Calculated properties

compound & system & theory & remark & result \\
\hline
two-atom system of uncharged Ti and Hf in free space & lowest electronic state found, relative to the separate atoms & scalar-relativistic ωB97M-V & not checked against measurements; lacks spin-orbit coupling, which matters here & interatomic potential energy U(r) at r = 1 Å 129.9 eV; interatomic potential energy U(r) at r = 1.1 Å 80.95 eV; interatomic potential energy U(r) at r = 1.2 Å 50.46 eV; interatomic potential energy U(r) at r = 1.3 Å 30.83 eV; interatomic potential energy U(r) at r = 1.4 Å 18.37 eV; interatomic potential energy U(r) at r = 1.5 Å 10.57 eV \\
two-atom system of uncharged N and Na in free space & lowest electronic state found, relative to the separate atoms & scalar-relativistic LDA & not checked against measurements & interatomic potential energy U(r) at r = 1.3 Å 5.753 eV; interatomic potential energy U(r) at r = 1.4 Å 3.763 eV; interatomic potential energy U(r) at r = 1.5 Å 1.834 eV; interatomic potential energy U(r) at r = 1.6 Å 0.569 eV; interatomic potential energy U(r) at r = 1.8 Å -0.744 eV; interatomic potential energy U(r) at r = 2 Å -1.429 eV \\
two-atom system of uncharged Na and Re in free space & lowest electronic state found, relative to the separate atoms & scalar-relativistic r²SCAN & not checked against measurements; lacks spin-orbit coupling, which matters here & interatomic potential energy U(r) at r = 1.5 Å 12.77 eV; interatomic potential energy U(r) at r = 1.6 Å 8.970 eV; interatomic potential energy U(r) at r = 1.8 Å 4.445 eV; interatomic potential energy U(r) at r = 2 Å 1.995 eV; interatomic potential energy U(r) at r = 2.2 Å 0.694 eV; interatomic potential energy U(r) at r = 2.4 Å 0.027 eV \\
two-atom system of uncharged B and Zr in free space & lowest electronic state found, relative to the separate atoms & scalar-relativistic MP2 & not checked against measurements & interatomic potential energy U(r) at r = 0.9 Å 59.27 eV; interatomic potential energy U(r) at r = 1 Å 35.44 eV; interatomic potential energy U(r) at r = 1.1 Å 21.15 eV; interatomic potential energy U(r) at r = 1.2 Å 11.85 eV; interatomic potential energy U(r) at r = 1.3 Å 6.152 eV; interatomic potential energy U(r) at r = 1.4 Å 2.531 eV \\
homonuclear pair of neutral zinc atoms in isolation & lowest electronic state found, relative to the separate atoms & scalar-relativistic r²SCAN & not checked against measurements & interatomic potential energy U(r) at r = 2 Å 1.364 eV; interatomic potential energy U(r) at r = 2.2 Å 0.538 eV; interatomic potential energy U(r) at r = 2.4 Å 0.167 eV; interatomic potential energy U(r) at r = 2.6 Å 0.008 eV; interatomic potential energy U(r) at r = 2.8 Å -0.050 eV \\
two-atom system of uncharged Xe and Ba in free space & lowest electronic state found, relative to the separate atoms & scalar-relativistic r²SCAN & not checked against measurements & interatomic potential energy U(r) at r = 3.75 Å 0.133 eV; interatomic potential energy U(r) at r = 4 Å 0.095 eV; interatomic potential energy U(r) at r = 4.4 Å 0.059 eV \\
two-atom system of uncharged Cl and Ru in free space & lowest electronic state found, relative to the separate atoms & scalar-relativistic MP2 & not checked against measurements & interatomic potential energy U(r) at r = 1.4 Å 13.65 eV; interatomic potential energy U(r) at r = 1.5 Å 7.255 eV; interatomic potential energy U(r) at r = 1.6 Å 2.928 eV; interatomic potential energy U(r) at r = 1.8 Å -1.644 eV; interatomic potential energy U(r) at r = 2 Å -3.266 eV \\
two-atom system of uncharged Cl and Pb in free space & lowest electronic state found, relative to the separate atoms & scalar-relativistic PBE0 & not checked against measurements; lacks spin-orbit coupling, which matters here & interatomic potential energy U(r) at r = 1.6 Å 12.13 eV; interatomic potential energy U(r) at r = 1.8 Å 2.724 eV; interatomic potential energy U(r) at r = 2 Å -1.527 eV; interatomic potential energy U(r) at r = 2.2 Å -3.259 eV \\
two-atom system of uncharged Tc and La in free space & lowest electronic state found, relative to the separate atoms & scalar-relativistic LDA & not checked against measurements & interatomic potential energy U(r) at r = 0.35 Å 8952.1 eV; interatomic potential energy U(r) at r = 0.4 Å 6172.6 eV; interatomic potential energy U(r) at r = 0.45 Å 4442.1 eV; interatomic potential energy U(r) at r = 0.5 Å 3278.8 eV; interatomic potential energy U(r) at r = 0.6 Å 1845.1 eV; interatomic potential energy U(r) at r = 0.7 Å 1057.6 eV \\
two-atom system of uncharged Ti and Rb in free space & lowest electronic state found, relative to the separate atoms & scalar-relativistic PBE0 & not checked against measurements & interatomic potential energy U(r) at r = 2 Å 2.749 eV; interatomic potential energy U(r) at r = 2.2 Å 1.269 eV; interatomic potential energy U(r) at r = 2.4 Å 0.512 eV; interatomic potential energy U(r) at r = 2.6 Å 0.060 eV; interatomic potential energy U(r) at r = 2.8 Å -0.230 eV \\
an isolated pair of neutral He and Pt atoms & lowest electronic state found, relative to the separate atoms & scalar-relativistic PBE0 & not checked against measurements; lacks spin-orbit coupling, which matters here & interatomic potential energy U(r) at r = 1.2 Å 4.967 eV; interatomic potential energy U(r) at r = 1.3 Å 2.745 eV; interatomic potential energy U(r) at r = 1.4 Å 1.535 eV; interatomic potential energy U(r) at r = 1.5 Å 0.911 eV; interatomic potential energy U(r) at r = 1.6 Å 0.616 eV; interatomic potential energy U(r) at r = 1.8 Å 0.466 eV \\
an isolated pair of neutral Cd and W atoms & lowest electronic state found, relative to the separate atoms & scalar-relativistic LDA & not checked against measurements; lacks spin-orbit coupling, which matters here & interatomic potential energy U(r) at r = 1.8 Å 8.765 eV; interatomic potential energy U(r) at r = 2 Å 3.235 eV; interatomic potential energy U(r) at r = 2.2 Å 0.621 eV; interatomic potential energy U(r) at r = 2.4 Å -0.501 eV; interatomic potential energy U(r) at r = 2.6 Å -0.890 eV \\
an isolated pair of neutral Mn and Te atoms & lowest electronic state found, relative to the separate atoms & scalar-relativistic MP2 & not checked against measurements & interatomic potential energy U(r) at r = 0.3 Å 8218.6 eV; interatomic potential energy U(r) at r = 0.35 Å 5554.5 eV; interatomic potential energy U(r) at r = 0.4 Å 3897.0 eV; interatomic potential energy U(r) at r = 0.45 Å 2820.0 eV; interatomic potential energy U(r) at r = 0.5 Å 2050.2 eV; interatomic potential energy U(r) at r = 0.6 Å 1101.3 eV \\
an isolated pair of neutral Ba and Pt atoms & lowest electronic state found, relative to the separate atoms & scalar-relativistic r²SCAN & not checked against measurements; lacks spin-orbit coupling, which matters here & interatomic potential energy U(r) at r = 1.2 Å 131.0 eV; interatomic potential energy U(r) at r = 1.3 Å 81.49 eV; interatomic potential energy U(r) at r = 1.4 Å 50.07 eV; interatomic potential energy U(r) at r = 1.5 Å 29.89 eV; interatomic potential energy U(r) at r = 1.6 Å 16.82 eV; interatomic potential energy U(r) at r = 1.8 Å 2.920 eV \\
two-atom system of uncharged Y and Pb in free space & lowest electronic state found, relative to the separate atoms & scalar-relativistic LDA & not checked against measurements & interatomic potential energy U(r) at r = 0.8 Å 725.1 eV; interatomic potential energy U(r) at r = 0.9 Å 446.7 eV; interatomic potential energy U(r) at r = 1 Å 283.4 eV \\
two-atom system of uncharged S and Se in free space & lowest electronic state found, relative to the separate atoms & scalar-relativistic MP2 & not checked against measurements & interatomic potential energy U(r) at r = 0.9 Å 145.2 eV; interatomic potential energy U(r) at r = 1 Å 95.88 eV; interatomic potential energy U(r) at r = 1.1 Å 62.12 eV; interatomic potential energy U(r) at r = 1.2 Å 38.72 eV; interatomic potential energy U(r) at r = 1.3 Å 22.82 eV; interatomic potential energy U(r) at r = 1.4 Å 12.27 eV \\